1. La2Pt4ZnGe3 [P-4m2]: DFT (r2SCAN) Fermi-level DOS projected onto La 5d orbitals (per eV per La atom) 0.71, Fermi-level DOS projected onto La 4f orbitals (per eV per La atom) 0.079, Fermi-level DOS projected onto Pt 5d orbitals (per eV per Pt atom) 0.32, Fermi-level DOS projected onto Zn 3d orbitals (per eV per Zn atom) 0.010, Fermi-level DOS projected onto Ge 4s orbitals (per eV per Ge atom) 0.029, Fermi-level DOS projected onto Ge 4p orbitals (per eV per Ge atom) 0.40
2. In6Bi [R-3]: DFT (r2SCAN) Fermi-level DOS projected onto In 5s orbitals (per eV per In atom) 0.12, Fermi-level DOS projected onto In 5p orbitals (per eV per In atom) 0.30, Fermi-level DOS projected onto Bi 6s orbitals (per eV per Bi atom) 0.057, Fermi-level DOS projected onto Bi 6p orbitals (per eV per Bi atom) 0.64
3. La7Co4InGe12 [P4/m]: DFT (r2SCAN) Fermi-level DOS projected onto La 5d orbitals (per eV per La atom) 0.37, Fermi-level DOS projected onto La 4f orbitals (per eV per La atom) 0.062, Fermi-level DOS projected onto Co 3d orbitals (per eV per Co atom) 0.91, Fermi-level DOS projected onto In 5s orbitals (per eV per In atom) 0.014, Fermi-level DOS projected onto In 5p orbitals (per eV per In atom) 0.17, Fermi-level DOS projected onto Ge 4s orbitals (per eV per Ge atom) 0.023
4. K2ZrSnTe4 [P2/m]: r2SCAN+rVV10 Fermi-level DOS projected onto Zr 4d orbitals (per eV per Zr atom) 0.21, Fermi-level DOS projected onto Sn 5s orbitals (per eV per Sn atom) 0.029, Fermi-level DOS projected onto Sn 5p orbitals (per eV per Sn atom) 0.002, Fermi-level DOS projected onto Te 5s orbitals (per eV per Te atom) 0.001, Fermi-level DOS projected onto Te 5p orbitals (per eV per Te atom) 0.023
5. Co2ZnC [R-3m]: DFT (r2SCAN) Fermi-level DOS projected onto Co 3d orbitals (per eV per Co atom) 0.61, Fermi-level DOS projected onto Zn 3d orbitals (per eV per Zn atom) 0.002, Fermi-level DOS projected onto C 2p orbitals (per eV per C atom) 0.12
6. NiIr [P4/mmm]: DFT (r2SCAN) Fermi-level DOS projected onto Ni 3d orbitals (per eV per Ni atom) 0.60, Fermi-level DOS projected onto Ir 5d orbitals (per eV per Ir atom) 0.99
7. YCo6Si4 [P-6m2]: DFT (r2SCAN) Fermi-level DOS projected onto Y 4d orbitals (per eV per Y atom) 0.28, Fermi-level DOS projected onto Co 3d orbitals (per eV per Co atom) 0.66, Fermi-level DOS projected onto Si 3p orbitals (per eV per Si atom) 0.13
8. Ca2NiCu3 [P6_3/mmc]: DFT (r2SCAN) Fermi-level DOS projected onto Ca 3d orbitals (per eV per Ca atom) 0.42, Fermi-level DOS projected onto Ni 3d orbitals (per eV per Ni atom) 0.47, Fermi-level DOS projected onto Cu 3d orbitals (per eV per Cu atom) 0.13
9. Zr2Pd2Zn [P4/mbm]: DFT (r2SCAN) Fermi-level DOS projected onto Zr 4d orbitals (per eV per Zr atom) 1.29, Fermi-level DOS projected onto Pd 4d orbitals (per eV per Pd atom) 0.15, Fermi-level DOS projected onto Zn 3d orbitals (per eV per Zn atom) 0.013
10. PtAgAu4 [Cmc2_1]: DFT (r2SCAN) Fermi-level DOS projected onto Pt 5d orbitals (per eV per Pt atom) 0.50, Fermi-level DOS projected onto Ag 4d orbitals (per eV per Ag atom) 0.053, Fermi-level DOS projected onto Au 5d orbitals (per eV per Au atom) 0.10
11. Mg5Zn4Ga [P4/mmm]: DFT (r2SCAN) Fermi-level DOS projected onto Zn 3d orbitals (per eV per Zn atom) 0.004, Fermi-level DOS projected onto Ga 4s orbitals (per eV per Ga atom) 0.093, Fermi-level DOS projected onto Ga 4p orbitals (per eV per Ga atom) 0.39
12. Ta2Nb3W2 [C2/m]: DFT (r2SCAN) Fermi-level DOS projected onto Ta 5d orbitals (per eV per Ta atom) 0.94, Fermi-level DOS projected onto Nb 4d orbitals (per eV per Nb atom) 0.94, Fermi-level DOS projected onto W 5d orbitals (per eV per W atom) 0.65
13. Y3Al2Si4 [C2/m]: DFT (r2SCAN) Fermi-level DOS projected onto Y 4d orbitals (per eV per Y atom) 0.42, Fermi-level DOS projected onto Al 3p orbitals (per eV per Al atom) 0.22, Fermi-level DOS projected onto Si 3p orbitals (per eV per Si atom) 0.20
14. CaCu3S3 [R-3]: DFT (r2SCAN) Fermi-level DOS projected onto Ca 3d orbitals (per eV per Ca atom) 0.12, Fermi-level DOS projected onto Cu 3d orbitals (per eV per Cu atom) 0.65, Fermi-level DOS projected onto S 3p orbitals (per eV per S atom) 0.65
15. YTaN2 [P63/mmc]: DFT (r2SCAN) Fermi-level DOS projected onto Y 4d orbitals (per eV per Y atom) 0.046, Fermi-level DOS projected onto Ta 5d orbitals (per eV per Ta atom) 0.022, Fermi-level DOS projected onto N 2p orbitals (per eV per N atom) 0.009
16. SrMnAl9 [P6_3/mmc]: DFT (r2SCAN) Fermi-level DOS projected onto Sr 4d orbitals (per eV per Sr atom) 0.17, Fermi-level DOS projected onto Mn 3d orbitals (per eV per Mn atom) 0.83, Fermi-level DOS projected onto Al 3p orbitals (per eV per Al atom) 0.26
17. Ni2ZnAl [Fm-3m]: DFT (r2SCAN) Fermi-level DOS projected onto Ni 3d orbitals (per eV per Ni atom) 0.62, Fermi-level DOS projected onto Zn 3d orbitals (per eV per Zn atom) 0.013, Fermi-level DOS projected onto Al 3p orbitals (per eV per Al atom) 0.39
18. TiPd4Au5 [P-1]: DFT (r2SCAN) Fermi-level DOS projected onto Ti 3d orbitals (per eV per Ti atom) 1.72, Fermi-level DOS projected onto Pd 4d orbitals (per eV per Pd atom) 0.28, Fermi-level DOS projected onto Au 5d orbitals (per eV per Au atom) 0.13
19. La6GeBi2Te3 [C2/m]: r2SCAN+rVV10 Fermi-level DOS projected onto La 5d orbitals (per eV per La atom) 0.57, Fermi-level DOS projected onto La 4f orbitals (per eV per La atom) 0.086, Fermi-level DOS projected onto Ge 4s orbitals (per eV per Ge atom) 0.001, Fermi-level DOS projected onto Ge 4p orbitals (per eV per Ge atom) 0.089, Fermi-level DOS projected onto Bi 6s orbitals (per eV per Bi atom) 0.002, Fermi-level DOS projected onto Bi 6p orbitals (per eV per Bi atom) 0.086
20. ScMoC2 [R-3m]: DFT (r2SCAN) Fermi-level DOS projected onto Sc 3d orbitals (per eV per Sc atom) 0.21, Fermi-level DOS projected onto Mo 4d orbitals (per eV per Mo atom) 0.91, Fermi-level DOS projected onto C 2p orbitals (per eV per C atom) 0.27
21. La2Rh3CuAs4 [P-4m2]: DFT (r2SCAN) Fermi-level DOS projected onto La 5d orbitals (per eV per La atom) 0.39, Fermi-level DOS projected onto La 4f orbitals (per eV per La atom) 0.089, Fermi-level DOS projected onto Rh 4d orbitals (per eV per Rh atom) 0.52, Fermi-level DOS projected onto Cu 3d orbitals (per eV per Cu atom) 0.12, Fermi-level DOS projected onto As 4s orbitals (per eV per As atom) 0.040, Fermi-level DOS projected onto As 4p orbitals (per eV per As atom) 0.29
22. V3Ru3Si2 [R3m]: DFT (r2SCAN) Fermi-level DOS projected onto V 3d orbitals (per eV per V atom) 0.69, Fermi-level DOS projected onto Ru 4d orbitals (per eV per Ru atom) 0.33, Fermi-level DOS projected onto Si 3p orbitals (per eV per Si atom) 0.039
23. NiPdZn2 [P4/mmm]: DFT (r2SCAN) Fermi-level DOS projected onto Ni 3d orbitals (per eV per Ni atom) 0.35, Fermi-level DOS projected onto Pd 4d orbitals (per eV per Pd atom) 0.11, Fermi-level DOS projected onto Zn 3d orbitals (per eV per Zn atom) 0.009
24. GdCuGe [P6_3/mmc]: DFT (r2SCAN) Fermi-level DOS projected onto Gd 5d orbitals (per eV per Gd atom) 0.40, Fermi-level DOS projected onto Gd 4f orbitals (per eV per Gd atom) 0.017, Fermi-level DOS projected onto Cu 3d orbitals (per eV per Cu atom) 0.057, Fermi-level DOS projected onto Ge 4s orbitals (per eV per Ge atom) 0.004, Fermi-level DOS projected onto Ge 4p orbitals (per eV per Ge atom) 0.13